Simulation summary

RPBE run on lone Pt adatom on 1.5% biaxially compressed Rh(111) (remark: the same calculation in r2SCAN+rVV10 missed its lab check on metal adatoms) finished: energy of adsorption from the free atom (negative for stable adsorption) = -4.041 eV
PBEsol run on a single Sn adatom on bare GaN(10-10) (remark: the same calculation in r2SCAN+rVV10 missed its lab check on metal adatoms) finished: energy of adsorption from the free atom (negative for stable adsorption) = -2.865 eV
HSE06+D3(BJ)//r2SCAN+rVV10 run on a single Au adatom on monolayer WS2 under 1.5% of biaxial tension (remark: the same calculation in r2SCAN+rVV10 missed its lab check on metal adatoms) finished: energy of adsorption from the free atom (negative for stable adsorption) = -0.883 eV
RPBE run on N/Os(0001) (single adatom) (remark: not checked against measurements) finished: energy of adsorption from the free atom (negative for stable adsorption) = -5.806 eV
r2SCAN+rVV10 run on a single Ga adatom on Ir(111) (remark: this method missed its lab check on metal adatoms) finished: energy of adsorption from the free atom (negative for stable adsorption) = -4.014 eV
RPBE run on Ru/Ag(111) (single adatom, 3% biaxial tensile strain) (remark: the same calculation in r2SCAN+rVV10 missed its lab check on metal adatoms) finished: energy of adsorption from the free atom (negative for stable adsorption) = -2.007 eV
PBEsol run on B/Ta(100) (single adatom) (remark: not checked against measurements) finished: energy of adsorption from the free atom (negative for stable adsorption) = -7.834 eV
rev-vdW-DF2 run on a single Cr adatom on monolayer MoTe2 (remark: the same calculation in r2SCAN+rVV10 missed its lab check on metal adatoms; a closer site of lower spin may have been missed) finished: energy of adsorption from the free atom (negative for stable adsorption) = -1.103 eV
RPBE run on single In adatom on θ-TaN(0001) where NH fills every position of the next N (remark: the same calculation in r2SCAN+rVV10 missed its lab check on metal adatoms; an idealized termination) finished: energy of adsorption from the free atom (negative for stable adsorption) = -1.174 eV
r2SCAN+rVV10 run on isolated Al adatom on graphene under 3% biaxial tensile strain (remark: this method missed its lab check on metal adatoms) finished: energy of adsorption from the free atom (negative for stable adsorption) = -1.260 eV
rev-vdW-DF2 run on isolated Cr_ad on H:Si(100)-(2×1) (one Si–H bond per dimer atom) (remark: the same calculation in r2SCAN+rVV10 missed its lab check on metal adatoms; the adatom is metastable, as it's lower once it enters or rearranges the surface; it lies within the top layers, so is no ordinary adatom) finished: energy of adsorption from the free atom (negative for stable adsorption) = -1.686 eV
HSE06+D3(BJ)//r2SCAN+rVV10 run on a single Sn adatom on monolayer 1T-PtSe2 (remark: the same calculation in r2SCAN+rVV10 missed its lab check on metal adatoms) finished: energy of adsorption from the free atom (negative for stable adsorption) = -1.635 eV
PBEsol run on a single Zr adatom on Ru(0001) (remark: the same calculation in r2SCAN+rVV10 missed its lab check on metal adatoms) finished: energy of adsorption from the free atom (negative for stable adsorption) = -7.839 eV
PBEsol run on lone Ru adatom on 3% biaxially compressed Pt(111) (remark: the same calculation in r2SCAN+rVV10 missed its lab check on metal adatoms) finished: energy of adsorption from the free atom (negative for stable adsorption) = -5.012 eV
r2SCAN+rVV10 run on isolated Cl adatom on clean β-Si3N4(0001) (remark: not checked against measurements; a lower site may have been missed; the adatom is metastable, as it's lower once it enters or rearranges the surface; the surface is metastable, as it has a lower form) finished: energy of adsorption from the free atom (negative for stable adsorption) = -3.300 eV
r2SCAN+rVV10 run on Pt/W(110) (single adatom, 3% biaxial tensile strain) (remark: this method missed its lab check on metal adatoms) finished: energy of adsorption from the free atom (negative for stable adsorption) = -6.987 eV